| compound | space group | case | functional | remark | result |
|---|---|---|---|---|---|
| scandium monosilicide (ScSi) | Cmcm | 0.2 at.% excess Sc | r2SCAN + transition-state theory with r2SCAN vibrations | this method missed its lab check on diffusion in compounds; a lower path may exist | Arrhenius activation energy at 300 °C of the net-transport (not tracer) diffusivity of whole formula units (along a) 4.42 eV; log10 of the net-transport (not tracer) diffusivity of whole formula units in cm²/s at 100 °C (along a) -60.9; log10 of the net-transport (not tracer) diffusivity of whole formula units in cm²/s at 300 °C (along a) -40.1; log10 of the net-transport (not tracer) diffusivity of whole formula units in cm²/s at 400 °C (along a) -34.3; prefactor of the net-transport (not tracer) diffusivity of whole formula units (along a) 0.07 cm²/s; activation volume of the net-transport (not tracer) diffusivity of whole formula units (along a) 1.35 atomic volumes |
| ruthenium monosilicide (RuSi) | Pm-3m | freestanding 0.21 nm thick membrane with (110) surface orientation, made, 1 atomic layer | PBEsol on rescaled r2SCAN geometries | not checked against measurements | excess energy over the bulk crystal (0 K) 1.751 eV/atom; excess energy per nominal surface area (0 K) 2.34 J/m² |
| Si-doped Σ11 (113)[1-10] symmetric tilt grain boundary in fcc Al | - | most stable interstitial site, one solute atom per 0.93 nm² | r2SCAN | this method missed its lab check | segregation energy from a substitutional site in bulk Al (negative if bound) 0.99 eV |
| a-InGaZnO4 | - | O atom (bonded to 1 In, 1 Ga and 2 Zn; 3.18 Å from the defect) at an O vacancy (charge +2; the missing O was bonded to 2 In and 2 Ga; nearest metals Ga at 2.2 Å, In at 2.3 Å, Ga at 2.3 Å, In at 2.7 Å and Zn at 3.0 Å) | HSE06 on r2SCAN geometries | such values missed their lab check; a learned potential made the glass; includes a lasting rearrangement of the glass | quadrupole coupling C_Q of ¹⁷O 3.19 MHz |
| a-In2O3 | - | O atom (of those within 4 Å) whose 1s level changes most at an O vacancy (charge 0) | HSE06 on r2SCAN geometries | such values missed their lab check; a learned potential made the glass; most sites may ionize in a larger cell; some sites aren't minima in HSE06; some sites include a lasting rearrangement of the glass | size of the quadrupole coupling C_Q of ¹⁷O (mean over 12 sites) 3.94 MHz; size of the quadrupole coupling C_Q of ¹⁷O (lowest of 12 sites) 1.47 MHz; size of the quadrupole coupling C_Q of ¹⁷O (highest of 12 sites) 6.13 MHz; scatter (1σ) of the size of the quadrupole coupling C_Q of ¹⁷O (over 12 sites) 1.35 MHz; size of the quadrupole coupling C_Q of ¹⁷O (mean over the 5 sites where it's bonded to 3 In) 4.99 MHz; size of the quadrupole coupling C_Q of ¹⁷O (mean over the 7 sites where it's bonded to 4 In) 3.19 MHz |
| amorphous In-Ga-Zn-O (In:Ga:Zn = 1:1:4) | - | Zn atom (bonded to 5 O; 3.85 Å from the defect) at interstitial H (charge +1; as a hydroxyl; nearest metals Ga at 2.5 Å, Zn at 2.5 Å, Zn at 2.6 Å, Zn at 2.7 Å and In at 2.8 Å) | r2SCAN | not checked against measurements; a learned potential made the glass; without the cell's charged background, about 0.2 eV higher per unit of positive charge; with the core hole its sign may differ | initial-state Zn 1s binding-energy shift (relative to its element's mean in the defect-free film) -0.58 eV; initial-state Zn 1s binding-energy shift (relative to the same atom without the defect) -0.01 eV |
| bare Ru(0001) against ZrO2(-111) (monoclinic, hydroxylated, 4.5 bridging OH per nm²) | - | initial uptake of tricarbonyl(trimethylenemethane)ruthenium after the inhibitor (dimethylamino)trimethylsilane (100 Pa; a layer with a one-molecule gap in each cell wherever it stays), precursor at 10 Pa | transition-state theory on optB88-vdW//r2SCAN+rVV10 (no better than guessing on published processes) | r2SCAN+rVV10 missed its lab check on sticking probabilities; first steps on ideal surfaces, not a film's selectivity; the limits are for a further step that takes 1 s or no time; this approach missed its lab check on selectivity; uptake on Ru(0001) may be too high | lower limit of log10 of the uptake rate on Ru(0001) over that on ZrO2 (150 °C) 9.0; upper limit of log10 of the uptake rate on Ru(0001) over that on ZrO2 (150 °C) 15.6 |
| InGaZnO4 (R3m) with Ca on 11.1% of the Zn sites (1.4×10²¹ cm⁻³) | - | crystal with Ga and Zn in separate layers, periodic array of neutral dopants, at the undoped r2SCAN lattice, no spin-orbit coupling | TASK on r2SCAN geometries | not checked against measurements | theoretical band gap of the undoped host 2.672 eV; theoretical gap between the doped cell's filled and empty bands (at the sampled k-points) 2.834 eV |
| gaseous WH5⁻ | - | triplet, anion of: tungsten pentahydride | ωB97X-D3(BJ) | - | shortest W-H distance (center to ligand) 1.733 Å; longest W-H distance (center to ligand) 1.873 Å; smallest H-W-H angle 78 degrees; largest H-W-H angle 176 degrees |
| NH2/NH-terminated β-Si3N4(0001) (6.0 NH2 nm⁻², 6.0 NH nm⁻²) | - | band of the antisymmetric Si-N stretch of NH bonded to two Si (one mode per cell) at the reacting site after the step N-H* + SiMe2(NMe2)2 → N-SiMe(NMe2)2* + CH4, 1.5 nm² cell | rev-vdW-DF2 | the product may have lower forms | mean length of the stretching bonds 1.742 Å |
| gas-phase reaction HN(CH3)2 + cyclo[CH2SiH2CH2SiH2] → CH3N(CH3)SiH2CH2SiH2CH3 | - | second reactant: a molecular model of a carbosilane ring of two Si; surface modeled: a low-k organosilicate | transition-state theory with Eckart tunneling on PBE0-D3(BJ)//ωB97X-D3(BJ) | not checked against measurements | log10 of the rate constant in cm³ molecule⁻¹ s⁻¹ (100 °C, high-pressure limit) -27.9; log10 of the rate constant in cm³ molecule⁻¹ s⁻¹ (200 °C, high-pressure limit) -25.1; log10 of the rate constant in cm³ molecule⁻¹ s⁻¹ (300 °C, high-pressure limit) -23.2; log10 of the rate constant in cm³ molecule⁻¹ s⁻¹ (400 °C, high-pressure limit) -21.9 |
| gaseous IrF6⁺ | - | triplet, cation of: iridium hexafluoride | ωB97X-D3(BJ) | - | Hirshfeld charge on the Ir atom 1.07 e; least positive Hirshfeld charge on one F atom -0.04 e; most positive Hirshfeld charge on one F atom 0.00 e; Hirshfeld spin population on the Ir atom 1.12; lowest Hirshfeld spin population on one F atom 0.08; highest Hirshfeld spin population on one F atom 0.28 |
| MgO | Fm-3m | interstitial O, in its lowest form at each charge | HSE06 | not checked against measurements | transition level above valence band (+1/0) 0.57 eV; pressure coefficient of the transition level's height above the valence band (+1/0) 2 meV/GPa; pressure coefficient of the transition level's depth below the conduction band (+1/0) 63 meV/GPa |
| CH3C(CH)CH3 on the (10-15) surface of ruthenium | - | - | optB88-vdW//rev-vdW-DF2 | the same calculation in rev-vdW-DF2 missed its lab check | formation energy (against CH4(g) and H2(g)) 2.13 eV |
| SiCl4 adsorbed on the clean, buckled-dimer Si(100)-p(2×2) surface | - | coverage 0.85 per nm², intact | r2SCAN+rVV10 | this method missed its lab check; at best metastable, as a reacted form is lower in r2SCAN+rVV10 | adsorption energy (negative if bound) -0.42 eV |
| gas-phase reaction Sn(NH2)2(NMe2)2 → Sn(NH2)2(NMe2) + NMe2 | - | - | CCSD(T)//PBE0-D3(BJ) | not checked against measurements | bond dissociation enthalpy at 298 K 251.1 kJ/mol |
| the gas-phase dissociation S2Cl2 → SCl + SCl | - | parent molecule: disulfur dichloride | ωB97M-V//ωB97X-D3(BJ) | not checked against measurements | bond dissociation energy at 0 K 2.62 eV |
| gas-phase reaction HfCl4 + cyclo[CH2SiH2CH2SiH2] → Hf(CH2SiH2CH2SiH2Cl)Cl3 | - | second reactant: a molecular model of a carbosilane ring of two Si; surface modeled: a low-k organosilicate | transition-state theory with Eckart tunneling on r2SCAN-D4//ωB97X-D3(BJ) | not checked against measurements; another of the model's groups binds in the highest saddle, which may lie too low | log10 of the rate constant in cm³ molecule⁻¹ s⁻¹ (100 °C, high-pressure limit) -29.0; log10 of the rate constant in cm³ molecule⁻¹ s⁻¹ (200 °C, high-pressure limit) -26.0; log10 of the rate constant in cm³ molecule⁻¹ s⁻¹ (300 °C, high-pressure limit) -24.1; log10 of the rate constant in cm³ molecule⁻¹ s⁻¹ (400 °C, high-pressure limit) -22.6 |
| acetic acid adsorbed on hydroxylated β-Ga2O3(010), with 5.8 terminal OH and 5.8 bridging OH per nm² | - | coverage 0.73 per nm², intact | HSE06-D3//r2SCAN+rVV10 | not checked against measurements | adsorption energy (negative if bound) -1.32 eV |
| the transition state of the gas-phase ligand exchange BBr3 + SiH2Cl2 → BBr2Cl + SiH2BrCl | - | singlet path | ωB97X-D3(BJ) | - | magnitude of the imaginary frequency 146 cm-1; total Hirshfeld charge on the first reactant's atoms -0.13 e |
| scandium and fluorine co-doped monoclinic HfO2 (P21/c) with cation-site and anion-site dopant fractions of 12.5% and 6.25% respectively | - | stress-free, one quasi-random Hf28Sc4O60F4 cell | r2SCAN+rVV10 | - | mean Born effective charge of Sc 3.91 e; mean Born effective charge of Hf 5.08 e; mean Born effective charge of O -2.53 e; mean Born effective charge of F -1.51 e |
| two-atom system of uncharged Pd and Cd in free space | - | lowest electronic state found, positive if the Cd end is positive | scalar-relativistic r2SCAN | - | dipole moment (2.4 Å apart) 0.26 D |
| ligand exchange between [TeO(OH)5]⁻ and H3PO4 yielding [Te(HPO4)(OH)5]⁻ and H2O in aqueous solution | - | ligand, in any protonation state: phosphate | PBE0-D3(BJ)/SMD//B3LYP-D4 with no outer waters | not checked against measurements, and ωB97M-V/SMD's mean absolute error on binding constants is 8.1 log units | log10 of the equilibrium constant at 25 °C 8.9 |
| non-crystalline HfO2 layer over a non-crystalline InGa3Zn2O8 underlayer | - | Ga atom (bonded to 4 O at 1.83 to 1.95 Å; 2.5 Å from the defect's centre; 5.1 Å into the amorphous InGa3Zn2O8 from the interface) at an O vacancy (charge 0; 4.1 Å into the amorphous InGa3Zn2O8 from the interface) in a stack | HSE06 | one small model of the interface; includes a wider rearrangement of the stack | intrinsic-atomic-orbital (IAO) charge of Ga (ground state) 1.03 e |
| Ca and Zr co-doped wurtzite AlN (16.7% and 16.7% of cation sites, respectively) | - | (0001) film at -2% biaxial strain, one quasi-random Al32Ca8Zr8N48 cell, single domain | r2SCAN+rVV10 | this method missed its lab check | piezoelectric constant d33,f of a clamped film (along its normal) 5.25 pm/V |
| amorphous HfO2 surface bearing 6.7 OH groups per nm² | - | (cyclopentadienyl)tris(dimethylamido)hafnium adsorbed on a full inhibitor layer of ethanol (bound by EtOH + OH* → C2H5O* + H2O; 5.9 per nm²), 1.19 nm² cell | ωB97M-V//r2SCAN+rVV10 | not checked against measurements; one patch of a glass that a learned potential made | molecular adsorption energy (negative if bound) -0.90 eV |
| dehydrated a-SiO2 (strained, exposed Si sites, 1.4 free OH nm⁻²) | - | N atom (in C4H13N2Si; bonded to 2 C and Si; one of 2 alike) of reacted SiH(NMe2)3 (split into C4H13N2Si (on O) and C2H6N (on Si)), coverage 0.69 per nm² | r2SCAN ΔSCF on r2SCAN+rVV10 geometries | its lab check passed, but had no case like this; one small patch, and a learned potential made the glass; the surface is metastable, as it has a lower form; other products may be lower | core-level N 1s binding energy (from the vacuum level of the adsorbate-free surface, calibrated to one measured line) 404.14 eV |
| F-terminated Si0.5Ge0.5(100)-(2×1) surface with one F per dimer atom | - | etch step (*Si)2GeF2 + HF(g) → (*Si)GeF3 + *SiH (HF breaking the Ge-Si back bond; once the site has reacted with 1 F2), at a site where one Ge atom starts bonded to F at 1.72, F at 1.77, Si at 2.39, Si at 2.40 Å, 1.22 nm² cell | rev-vdW-DF2//r2SCAN+rVV10 | not checked against measurements; one random arrangement of the alloy | adsorption energy before reaction (negative if bound) -0.45 eV; reaction energy (from the separated reactants to the product) -0.18 eV |
| coherent epitaxial Re film on Pd(110) | - | 2 monolayers | r2SCAN+rVV10 | the slab's magnetism may be an artefact | work function 4.70 eV; shortest distance from the first layer to substrate Pd 2.74 Å; Bader charge per atom of the first layer 0.24 e; magnitude of the top layer's Hirshfeld spin moment per atom 0.07 μB; top layer's d-band centre relative to the Fermi level -0.87 eV |
| amorphous In-Ga-Zn-O (In:Ga:Zn = 3:1:1) | - | Zn atom (neighbours O at 1.97, 2.00, 2.10 and 2.18 Å; H at 1.70 Å; nearest metal In at 3.16 Å; 1.7 Å from the defect) at interstitial H (charge 0; as H on metal; nearest metals Zn at 1.7 Å, Zn at 2.0 Å, In at 2.9 Å, In at 3.0 Å and In at 3.2 Å) | LAK on r2SCAN geometries | a learned potential made the glass; the structure isn't a minimum in HSE06; this form is never the stable one in HSE06 | net s spin on the atom (in its PAW sphere) 0.004 electrons; net p spin on the atom (in its PAW sphere) 0.020 electrons; net d spin on the atom (in its PAW sphere) 0.066 electrons |
| zinc blende ZnSe | - | - | r2SCAN + Boltzmann transport (3- and 4-phonon scattering) | only informally compared with measurements | lattice thermal conductivity at 300 K (isotopically pure) 19.3 W/(m K) |
| Ni(iPr-amd)2 adsorbed on Al/Ni-terminated NiAl(110) precovered with 12.2 Al per nm² | - | 1.64 nm² cell, iPr-amd: N,N'-diisopropylacetamidinate | RPBE//rev-vdW-DF2 | the same calculation in rev-vdW-DF2 missed its lab check on clean surfaces | adsorption energy (negative if bound) 0.53 eV |